CuZnH3 [Pm-3m] by r²SCAN+D3(BJ) => Fermi-level density of states 0.172 states/eV per atom
Hg1 N2 Si1 [R3m] by r2SCAN meta-GGA => unit-cell parameter a 3.121 angstrom, cell length c 17.73 angstrom, theoretical density 8.550 g/cm³, avg. NN distance r<sub>NN</sub> 1.850 angstrom
Ti2NiCu [P21/m] by DFT-LDA (remark: without LO-TO splitting) => highest Γ-point phonon frequency 325 cm-1
TaNbC2 [Pmma] by PET-OMat-S (machine-learned potential) => formation energy per atom -0.42 eV per atom
rock-salt CsCl [Fm-3m] by DFT (PBEsol) => theoretical density 3.416 g/cm³, avg. NN distance r<sub>NN</sub> 3.446 angstrom, unit-cell parameter a 6.892 angstrom, mean distance d<sub>avg</sub> of the 6 nearest atoms from the Cs site 3.446 angstrom [observed: density 3.23 g/cm³ (halite type, high-temperature phase), a = 7.02 Å (halite type, high-temperature phase)]
Ba1 Cd1 F1 P1 [P4/nmm], under biaxial strain of +3% in the (001) plane by DFT-LDA => computed electronic band gap 0.71 eV
Hg2 O7 Re2 [Fd-3m] by PET-OMat-S (machine-learned potential) => polycrystalline longitudinal sound velocity 5.280 km/s, isotropic aggregate V<sub>S</sub> 2.862 km/s, θ<sub>D</sub> from elastic constants 403.2 K
Ge1 In1 Sb1 Se4 [I-4m2] by DFT (PBEsol) => average DOS within approximately ±0.2 eV of the Fermi level 0.212 states/eV per atom